Sr2Pd3Zn4Ga (P-4m2)
functional: DFT-r2SCAN
volume-normalized absorption cross section of a small nanosphere in water (400–700 nm): 26 μm²/μm³
volume-normalized absorption cross section of a small nanosphere in water (700–1350 nm): 4.3 μm²/μm³